{"compound": "ordered SrAgP0.5Sb0.5", "space_group": "P-6m2", "system": "(10-10)-plane biaxial strain: +4.5%", "method": "HSE06", "E_strain [meV/atom]": 27.51, "average in-plane stress (tensile positive) [GPa]": 3.457}
{"compound": "ErIrSi3", "space_group": "I4mm", "system": "uniaxial strain ∥ [001]: +1.6%, transverse dimensions constant", "method": "SevenNet-l3i5 (machine-learned potential)", "E_strain [meV/atom]": 2.450, "tension-positive uniaxial stress [GPa]": 2.813}
{"compound": "Bi2InO4F", "space_group": "C2/m", "system": "(001)-plane biaxial strain: -1.6%", "method": "MACE-MPA-0 (machine-learned potential)", "E_strain [meV/atom]": 4.145, "average in-plane stress (tensile positive) [GPa]": -2.968}
{"compound": "CaCuO2", "space_group": "Cmmm", "system": "uniaxial [001] strain of +1.5%", "method": "HSE06", "E_strain [meV/atom]": 1.608, "tension-positive uniaxial stress [GPa]": 2.857}
{"compound": "RuIn3", "space_group": "P4_2/mnm", "system": "(110)-plane biaxial strain: +1%", "method": "PBEsol", "E_strain [meV/atom]": 2.326, "average in-plane stress (tensile positive) [GPa]": 1.716}
{"compound": "ZrSnS2Se2", "space_group": "Cm", "system": "(010)-plane biaxial strain: +1.5%", "method": "r2SCAN", "E_strain [meV/atom]": 2.764, "average in-plane stress (tensile positive) [GPa]": 1.190}
{"compound": "In5AlP5Sb", "space_group": "P3m1", "system": "uniaxial strain ∥ [1-100]: +2%, transverse dimensions constant", "method": "PET-OMat-S (machine-learned potential)", "E_strain [meV/atom]": 3.104, "tension-positive uniaxial stress [GPa]": 1.819}
{"compound": "Mg5PdIn2", "space_group": "I4/mmm", "system": "-1% biaxial strain in the (001) plane", "method": "r2SCAN", "E_strain [meV/atom]": 1.033, "average in-plane stress (tensile positive) [GPa]": -0.881}
{"compound": "Ti2NbCo6Ni3", "space_group": "R3m", "system": "(11-20)-plane biaxial strain: +0.5%", "method": "PET-OMat-S (machine-learned potential)", "E_strain [meV/atom]": 0.646, "average in-plane stress (tensile positive) [GPa]": 1.744}
{"compound": "Ag12NiIn3", "space_group": "P4/mmm", "system": "uniaxial [001] strain of -1.2%", "method": "MACE-MPA-0 (machine-learned potential)", "E_strain [meV/atom]": 0.218, "tension-positive uniaxial stress [GPa]": -0.308}
{"compound": "HgMg2S2Te", "space_group": "P3m1", "system": "uniaxial [0001] strain of +0.5%", "method": "LDA", "E_strain [meV/atom]": 0.113, "tension-positive uniaxial stress [GPa]": 0.275}
{"compound": "ordered Zr0.5Ti2.5S4", "space_group": "Cmmm", "system": "uniaxial [001] strain of +1.5%", "method": "r2SCAN", "remark": "doubtful", "E_strain [meV/atom]": 1.552}
{"compound": "K2Li2SrP2", "space_group": "R-3m", "system": "(0001)-plane biaxial strain: -1%", "method": "r2SCAN", "E_strain [meV/atom]": 0.381, "average in-plane stress (tensile positive) [GPa]": -0.252}
{"compound": "Cs2NbI6", "space_group": "Fm-3m", "system": "(110)-plane biaxial strain: +2.4%", "method": "PET-OMAD-S (machine-learned potential)", "E_strain [meV/atom]": 3.126, "average in-plane stress (tensile positive) [GPa]": 0.506}
{"compound": "orthorhombic silicon diselenide", "system": "(001)-plane biaxial strain: +1.5%", "method": "r2SCAN+D3(BJ)", "E_strain [meV/atom]": 0.762, "average in-plane stress (tensile positive) [GPa]": 0.336}
{"compound": "NaAuC2", "space_group": "P4/mmm", "system": "+2% biaxial strain in the (001) plane, other dimensions held", "method": "PBEsol", "E_strain [meV/atom]": 1.948, "average in-plane stress (tensile positive) [GPa]": 0.959}
{"compound": "Co2Cu4Al", "space_group": "C2/m", "system": "(001) biaxial strain, ε∥ = -3%, ε⊥ = 0", "method": "PET-OMat-S (machine-learned potential)", "E_strain [meV/atom]": 24.87, "average in-plane stress (tensile positive) [GPa]": -12.25}
{"compound": "W3Au", "space_group": "Pm-3n", "system": "uniaxial strain ∥ [111]: +1.6%, transverse dimensions constant", "method": "r2SCAN+SOC", "E_strain [meV/atom]": 4.111, "tension-positive uniaxial stress [GPa]": 4.982}
{"compound": "Nb3B2", "space_group": "P4/mbm", "system": "(001) biaxial strain, ε∥ = +2.4%, ε⊥ = 0", "method": "MACE-MPA-0 (machine-learned potential)", "E_strain [meV/atom]": 28.17, "average in-plane stress (tensile positive) [GPa]": 13.70}
{"compound": "CuIn2Bi", "space_group": "R3m", "system": "(0001)-plane biaxial strain: +2.4%", "method": "SevenNet-0 (machine-learned potential)", "E_strain [meV/atom]": 2.638, "average in-plane stress (tensile positive) [GPa]": 0.714}
{"compound": "Zr2NiGeSi", "space_group": "C2/m", "system": "+2.4% biaxial strain in the (001) plane, other dimensions held", "method": "SevenNet-l3i5 (machine-learned potential)", "E_strain [meV/atom]": 18.79, "average in-plane stress (tensile positive) [GPa]": 7.127}
{"compound": "HfTaV2C4", "space_group": "C2/m", "system": "uniaxial [100] strain of +4.5%", "method": "PBEsol", "E_strain [meV/atom]": 29.16, "tension-positive uniaxial stress [GPa]": 20.70}
{"compound": "B-tantalum pentoxide", "space_group": "C2/c", "system": "uniaxial strain ∥ [100]: -4.5%, transverse dimensions constant", "method": "MACE-MPA-0 (machine-learned potential)", "E_strain [meV/atom]": 22.98, "tension-positive uniaxial stress [GPa]": -13.41}
{"compound": "VTaSiC3", "space_group": "P3m1", "system": "uniaxial [1-100] strain of -1%", "method": "CHGNet 0.3.0 (machine-learned potential)", "E_strain [meV/atom]": 0.413, "tension-positive uniaxial stress [GPa]": -1.209}